First-principles data

Formula & Symmetry & measured & Functional & Remark & Heat of formation [eV per atom] \\
\hline
Au2Cu4Sn3 & C2/m & - & OFR2 & doubtful: it includes the strain energy of another functional's geometry & 0.00 \\
InAsF6 & R-3 & - & HSE06 & - & -2.18 \\
Cd3Be2Se5 & Imm2 & - & r²SCAN & - & -0.77 \\
Mo3TiSe4Te4 & Pm & - & rev-vdW-DF2 & - & -0.52 \\
ZrS & F-43m & - & PBEsol & - & -1.02 \\
Nb4ZnC2As & P-6m2 & - & RPA@r²SCAN & - & -0.59 \\
Ba4CuAuBi2 & P4/mmm & - & HSE06 & - & -0.80 \\
Zr2MnCu & Immm & - & r²SCAN & - & -0.01 \\
MnCrIr2 & P2/m & - & optB88-vdW & doubtful: it includes the strain energy of another functional's geometry & -0.23 \\
TiV3In2Ge2 & P3m1 & - & LDA & - & 0.06 \\
HfAl3C2N2 & C2/m & - & r²SCAN & - & -0.54 \\
Ba3Bi2S7 & I4/mmm & - & mBEEF & doubtful: it includes the strain energy of another functional's geometry & -1.20 \\
SnGeSeTe & P21/m & - & LDA & doubtful: it includes the strain energy of another functional's geometry & -0.21 \\
NiCu & Pm-3m & - & PBEsol & - & 0.09 \\
Ni2Ti3Cu3Al2 & Pm & - & MACE-MPA-0 (machine-learned potential) & - & -0.22 \\
Li2AgTaSeS3 & Cc & - & TM & doubtful: it includes the strain energy of another functional's geometry & -0.75 \\
C6H14Fe2N4O4S2 & P-1 & - & rVV10 & - & -0.29 \\
NaReO4 & I41/amd & NaReO4 (I41/a): formation enthalpy = -1042 kJ/mol (298.15 K) & LDA & doubtful: it includes the strain energy of another functional's geometry & -2.05 \\
CuHgGe2P3As & P1 & - & r²SCAN & - & -0.02 \\
Ba3CaTe4 & P4/mmm & - & HSE06 & - & -1.95 \\
YCu2GeP & I4mm & - & PET-OMat-S (machine-learned potential) & - & -0.58 \\
HfRuRhIn & P-43m & - & revTPSS & doubtful: it includes the strain energy of another functional's geometry & -0.69 \\
Pd7Al3 & C2/m & - & PET-OMat-S (machine-learned potential) & - & -0.76 \\
Mn6Al2O & P-3m1 & - & LAK & doubtful: it includes the strain energy of another functional's geometry & -0.41 \\